Simulation summary

At the harmonic transition-state theory on RPBE//rev-vdW-DF2 level, the surface reaction Al(iPr-amd)(CH3)(ads) → Al(CH3)(ads) + iPr-amd(ads) on CoAl(110) (Al/Co termination) (iPr-amd: N,N'-diisopropylacetamidinate) shows a log10 of the forward rate constant in s⁻¹ (200 °C) of -0.9, a log10 of the forward rate constant in s⁻¹ (300 °C) of 1.1, a log10 of the forward rate constant in s⁻¹ (400 °C) of 2.6 and a log10 of the backward rate constant in s⁻¹ (300 °C, per site at unit coverages) of 5.5.

According to PW6B95-D3(BJ)//ωB97X-D3(BJ), the reaction Al(CH3)2Cl(g) + SiHCl3(g) → Al(SiCl3)(CH3)Cl(g) + CH4(g) (remark: not checked against measurements) has a reaction enthalpy at 298 K of -9.4 kJ/mol.